G0W0 with spin-orbit coupling gives Sr₂MgTeO₆ in #148 a computed band gap of 5.64 eV.
G0W0 with spin-orbit coupling predicts that RbSbTeO₆ in #74 has a computed band gap of 3.60 eV.
r²SCAN gives Pb₂Ce₂N₂Se₃ in #166 a net moment of 0.00 μB per atom.
r²SCAN gives Cs₈AuIn₈Ga₃ in #167 (temperature: 300) a lattice thermal conductivity along c at 300 K by the Boltzmann equation in r2SCAN of 0.22 W/(m K).
r²SCAN gives ordered Ba₀.₅Sr₀.₅Si₂ in #164 a net moment of 0.00 μB per atom.
HSE gives BeBPS in #25 an energy of formation of -0.49 eV per atom.
AMSET without the carriers' screening of phonons (r²SCAN's bands fitted to HSE06's, with spin-orbit coupling) gives Sb₂TeSe₂ in #62 (temperature: 600, bands: hse06, carriers: electrons, doping: 19) a mobility of electrons at 600 K by AMSET of 18 cm²/(V s), a mobility of electrons at 600 K by AMSET along the second-best axis of 15 cm²/(V s), a share of polar phonons in the pure crystal's scattering of electrons at 600 K of 90 %, a rate at which polar phonons scatter electrons in the pure crystal at 600 K of 190.3 per ps, a mobility with 10¹⁹ electrons per cm³ at 600 K by AMSET of 18 cm²/(V s) and a conductivity with 10¹⁹ electrons per cm³ at 600 K by AMSET of 28 S/cm.
r²SCAN+rVV10 gives LaBi₂ in #139 a density of 8.31 g/cm³, an energy above competing phases of 177 meV/atom, a cohesive energy of 3.79 eV/atom and a states at Fermi level of 0.40 per eV per atom.
r²SCAN gives Ti₆Ru₃Os₃AsP₅ in #157 a shear modulus of 104 GPa and a Young's modulus of 272 GPa.
r²SCAN+rVV10 predicts that CuMgInTe₃ in #8 has a lattice thermal conductivity in its best direction at 300 K by the Boltzmann equation in r2SCAN of 7.20 W/(m K).
r²SCAN+rVV10 predicts that Li3TlF6 in P31c has a net moment of 0.00 μB per atom.
r²SCAN+rVV10 gives PoTe in #225 a width of the hyperbolic range of photon energy of 0.00 eV, a chroma C* of 0.0, a lightness L* of 99, a redness a* of 0.00, a yellowness b* of 0.0 and a least plasma energy over polarisations of 11.03 eV.
r²SCAN gives C54 titanium disilicide in #70 a density of 4.12 g/cm³, an energy above competing phases of 23 meV/atom, a cohesive energy of 5.20 eV/atom and a states at Fermi level of 0.35 per eV per atom. In experiments on it, the density is 4.07 g/cm³.
r²SCAN predicts that Ag₂Au₃Ga in #15 has a net moment of 0.00 μB per atom.
r²SCAN predicts that MoGa₅ in #140 has a bulk modulus of 80 GPa.
r²SCAN gives ordered Ta₃Ga₀.₅Al₁.₅ in #38 an energy of formation of -0.30 eV per atom.
r²SCAN gives ScTi₆Sn₄ in #166 a density of 6.16 g/cm³, an energy above competing phases of -8 meV/atom, a cohesive energy of 4.54 eV/atom and a states at Fermi level of 0.69 per eV per atom.
r²SCAN gives LaPt₃Se₄ in #223 a computed band gap of 0.00 eV.
r²SCAN predicts that Ni4ZnAl2Ge in I4/mmm has a net moment of 0.00 μB per atom.
r²SCAN predicts that CuAlSi2As4 in P-42c has a shear modulus of 50 GPa and a Young's modulus of 125 GPa.
PBEsol+U+V (U and V by linear response) gives ferberite (ferrous tungstate) (element: Fe) a largest moment of an atom by PBEsol+U+V of 3.43 μB.
strained cells' levels (r²SCAN, without spin-orbit coupling) predicts that AlGeO₂N in #9 (temperature: 300, bands: hse06, carriers: electrons, doping: 19) has an electrons' deformation potential of 6.8 eV.
the Bethe-Salpeter equation (on r²SCAN's bands, from G0W0's gap) gives neodymium indium oxide in #185 (gap: G0W0) (remark: 4f levels left out) a computed photon energy of the first bright exciton (counted from G0W0's gap) of 3.99 eV.
vdW-DF-cx gives 1T-tantalum carbosulfide a density of 9.24 g/cm³, an energy above competing phases of 17 meV/atom and a states at Fermi level of 0.25 per eV per atom.